At the SOGGA level, the (001) HfPd$_8$Al$_2$ surface (Immm) (18.2-Å-thick slab) shows a vacuum work function of 4.75 eV.